Calculated properties

We ran r²SCAN on Y2MgRu (space group P4/mmm) and found that its reflectance dip wavelength is 700 nm and its dip reflectance is 51 %.

When Hf2NbGe (space group P4/mmm, no. 123) is calculated with r²SCAN, the reflectance dip wavelength is 540 nm and the dip reflectance is 49 %.

When HfCuZn2 (space group Cmcm) is calculated with r²SCAN, the reflectance dip wavelength is 480 nm and the dip reflectance is 42 %.

We ran r²SCAN on Mg2Zn2In (space group Cmmm, no. 65) and found that its reflectance dip wavelength is 660 nm and its dip reflectance is 77 %.